When Ge dangling bond with two Ge and one O back bonds near the Ge(001)/GeO2 interface (0.9 Å into the Ge from interface 1, total charge +1, reaction: Ge-H + H in a bond of the channel → bare Ge + H2) is calculated with HISS (remark: one path at one site in one model; not checked against measurements), the total-energy change from initial to final state is 0.10 eV.

We ran r2SCAN on F on O's site in amorphous InGaZnO4 of low density (4.75 g/cm³) (charge -1, as a fluoride ion, with two electrons trapped near it, with F bonded to Ga at 2.01 Å, Ga at 2.16 Å, Zn at 2.30 Å) (remark: a learned potential made the glass) and found that its maximum harmonic wavenumber ν̃_max of the defect atoms, host held fixed is 345 cm-1 and its net atomic charge of that F from Bader analysis is -0.82 e.

We ran HISS on interstitial H atom in the vicinity of the a-ZrO2/a-Al2O3 interface (depth of 1.7 Å in amorphous Al2O3 from interface 1, 1 O neighbor(s) in charge state +1, 1 Al neighbor(s) in charge state -1) (remark: one site in one model; the same calculation in HSE06 missed its lab check) and found that its +1/-1 CTL referenced to the VBM of amorphous ZrO2 is 4.39 eV.

When the asymmetric 48.9° grain boundary (1 -4 0)/(-10 -2 7) (Σ51) in fluorite AuAl2 is calculated with r2SCAN, the interfacial excess volume per unit area is 0.21 angstrom, the shortest aluminum-aluminum distance is 2.57 angstrom, the minimum Al–Au separation is 2.44 angstrom and the shortest gold-gold distance is 2.72 angstrom.